Computed values

When trigonal MoWSi2C4 [P3m1] is calculated with DFT-PBEsol, the volume is 11.4 Å^3/atom.

We ran DFT-PBEsol on MnCo2Ni [P4/mmm] and found that its volume is 10.3 Å^3/atom.

When tetragonal Bi2OS2 [P4/nmm] (-0.75% equibiaxial strain in (001)) is calculated with HSE06+D3, the volume is 21.4 Å^3/atom.

When cubic Ta7Co [Pm-3] (-0.75% equibiaxial strain in (001)) is calculated with DFT-r2SCAN, the volume is 17.2 Å^3/atom.

We ran r²SCAN+D3(BJ) on trigonal HfSnTe4 [P-3m1] (P = 8 GPa) and found that its volume is 26.6 Å^3/atom.

We ran PET-OMAD-S (machine-learned potential) on In7PAs2Sb4 [R3m] and found that its volume is 31.4 Å^3/atom.

When monoclinic TiPtNi2Si4 [Pm] ([001] axis strained uniaxially by -3%) is calculated with DFT-r2SCAN, the volume is 13.6 Å^3/atom.

We ran DFT-r2SCAN on trigonal La6Co2Mn [P-31m] and found that its volume is 30.4 Å^3/atom.

We ran DFT-PBEsol on trigonal Cs2FeF6 [P-3m1] (FM ordering) and found that its volume is 17.9 Å^3/atom.

When LiPtPd2 [P4/mmm] is calculated with PET-OMat-S (machine-learned potential), the volume is 14.5 Å^3/atom.

We ran DFT-HSE06 on LaYO2Te [I4mm] and found that its volume is 20.7 Å^3/atom.

When tetragonal carbon diselenide [P4_2/mnm] (P = 2 GPa) is calculated with rVV10, the volume is 25.3 Å^3/atom.